Formula & Space group & Functional & m$_e$* [mₑ] \\
\hline
Ti$_4$Ni$_3$PtGe$_4$ & P$\bar{4}$3m & PBEsol & 0.77 \\
BaRa$_2$PbF$_8$ & P4/mmm & r2SCAN & 0.99 \\
LiTlCl$_2$ & Cmcm & HSE06 & 0.57 \\
InScAl$_3$N$_5$ & R3m & optB88-vdW & 0.32 \\
NaCa$_4$B$_3$N$_6$ & Im$\bar{3}$m & r2SCAN & 0.41 \\
chalcopyrite LiInS2 & I-42d & LDA & 0.28 \\
HfCl$_2$IBr & Pc & r²SCAN+D3(BJ) & 2.18 \\
Sr$_2$YAlAg$_2$Se$_6$ & Cm & r2SCAN & 0.46 \\